First-principles data

Formula & Symmetry & Theory & Remark & E$_{mix}$ (ref. HfTiS$_{4}$ and HfTiSe$_{4}$, both C2/c) [meV atom⁻¹] \\
\hline
HfTiSe3S & C2 & HSE06 & doubtful: it includes the strain energy of another functional's geometry & 3.318 \\